DFT results

According to DD-r2SCAN, Al on Si's site next to Be on Si's site in 4H-SiC in P63mc (in its lowest form at each charge) (remark: the pair may not be bound; not checked against measurements) has an Ω_rel for q = -2 with EF at the valence-band maximum of 3.9 Å^3, a V_rel (q = -2, EF = CBM) of 2.9 Å^3, a strain derivative of the defect formation energy, dE_f/dε, for biaxial tension in the (001) plane, q = -2, EF at the VBM of -50 meV/%, a lowest slope of formation energy vs. tensile strain among defect orientations, uniaxial stress along [100], charge -2, Fermi level at the valence band maximum of -31 meV/% and a maximum strain derivative of the defect formation energy over orientations, uniaxial tension along [100], charge state -2, Fermi level at the VBM of -15 meV/%.
At the r2SCAN meta-GGA level, an Y-on-Hf substitution complexed with an Al-on-Hf substitution in polar orthorhombic HfO₂ in Pca2₁ (most stable geometry for each charge state) (remark: not checked against measurements) shows a relaxation volume ΔV_rel of the 0 charge state of 6.9 Å^3, a slope of the defect formation energy versus biaxial strain in the (001) plane (tensile positive) for charge state 0 of -85 meV/% and a slope of defect formation energy vs. axial tensile strain, uniaxial stress in the [100] direction, q = 0 of 9 meV/%.
At the r2SCAN meta-GGA level, O at a substitutional site complexed with Be at a substitutional site in diamond (C) (most stable geometry for each charge state) shows an Ω_rel for q = -2 with EF at the valence-band maximum of 6.3 Å^3, a V_rel (q = -2, EF = CBM) of 4.7 Å^3, a lowest (most negative or least positive) strain derivative of the formation energy among defect orientations, (001) biaxial tension, charge state -2, Fermi level at the valence band maximum of -357 meV/%, a largest (most positive) strain derivative of the formation energy among defect orientations, (001) biaxial tension, charge state -2, Fermi level at the valence band maximum of -237 meV/%, a lowest slope of formation energy vs. tensile strain among defect orientations, uniaxial stress along [110], charge -2, Fermi level at the valence band maximum of -295 meV/% and a maximum strain derivative of the defect formation energy over orientations, uniaxial tension along [110], charge state -2, Fermi level at the VBM of -54 meV/%.
According to DD-r2SCAN, an Y-on-Zr substitution complexed with a Ti-on-Zr substitution in monoclinic ZrO₂ in P2₁/c (most stable geometry for each charge state) (remark: the pair may not be bound; not checked against measurements) has an Ω_rel for q = -2 with EF at the valence-band maximum of 6.7 Å^3 and a V_rel (q = -2, EF = CBM) of 6.1 Å^3.
At the DD-r2SCAN level, a Mn-on-Ga substitution complexed with a Ge-on-Ga substitution in Ga1 N1 (most stable geometry for each charge state) (remark: the pair may not be bound; not checked against measurements) shows an Ω_rel for q = +2 with EF at the valence-band maximum of -0.1 Å^3, a V_rel (q = +2, EF = CBM) of 11.9 Å^3, a strain derivative of the defect formation energy, dE_f/dε, for biaxial tension in the (001) plane, q = +2, EF at the VBM of -95 meV/%, a lowest slope of formation energy vs. tensile strain among defect orientations, uniaxial stress along [100], charge +2, Fermi level at the valence band maximum of -70 meV/% and a maximum strain derivative of the defect formation energy over orientations, uniaxial tension along [100], charge state +2, Fermi level at the VBM of 3 meV/%.
At the DD-r2SCAN level, a N-on-O substitution complexed with a Cl-on-O substitution in corundum (Al₂O₃) (most stable geometry for each charge state) (remark: not checked against measurements) shows an Ω_rel for q = +1 with EF at the valence-band maximum of 13.5 Å^3 and a V_rel (q = +1, EF = CBM) of 21.6 Å^3.
According to DD-r2SCAN, Mo in an interstitial position in As1 Ga1 (most stable geometry for each charge state) has an Ω_rel for q = +2 with EF at the valence-band maximum of 13.4 Å^3, a V_rel (q = +2, EF = CBM) of 49.9 Å^3, a strain derivative of the defect formation energy, dE_f/dε, for biaxial tension in the (001) plane, q = +2, EF at the VBM of -71 meV/%, a lowest slope of formation energy vs. tensile strain among defect orientations, uniaxial stress along [110], charge +2, Fermi level at the valence band maximum of -40 meV/% and a maximum strain derivative of the defect formation energy over orientations, uniaxial tension along [110], charge state +2, Fermi level at the VBM of -30 meV/%.
According to DD-r2SCAN, an O vacancy complexed with a F-on-O substitution in zircon (ZrSiO₄) (most stable geometry for each charge state) (remark: not checked against measurements) has an Ω_rel for q = +3 with EF at the valence-band maximum of 5.1 Å^3, a V_rel (q = +3, EF = CBM) of 18.0 Å^3, a strain derivative of the defect formation energy, dE_f/dε, for biaxial tension in the (001) plane, q = +3, EF at the VBM of -111 meV/%, a lowest slope of formation energy vs. tensile strain among defect orientations, uniaxial stress along [100], charge +3, Fermi level at the valence band maximum of -91 meV/% and a maximum strain derivative of the defect formation energy over orientations, uniaxial tension along [100], charge state +3, Fermi level at the VBM of -14 meV/%.